Simulation summary

We ran DFT (PBEsol) on orthorhombic RhMo5Nb6 (Immm) and found that its energy of formation is -0.19 eV per atom.
When Cl substituting for Te (site 6 of 7) in ScGeSb3Te7 (P3m1) (1 in 28) is calculated with rVV10, the substitution energy is -0.71 eV.
We ran PET-MAD-S 1.6 (machine-learned potential) on a neutral As vacancy (site 1 of 3) in In5GaAs3Sb3 (Cm) (36-atom cell, from the pure elements) and found that its defect formation energy is 2.36 eV.
We ran DFT (PBEsol) on the (010) facet of monoclinic SnKH (P21/m) (d_slab = 13.7 Å) and found that its ionization potential is 2.88 eV.